DFT results

| crystal | symmetry | theory | magnitude of e²qQ/h at the Ga site [MHz] | maximum gallium nuclear quadrupole resonance (NQR) frequency [MHz] |
|---|---|---|---|---|
| Ga2MgCa8 | #71 | r²SCAN | 21.8 | 11.0 |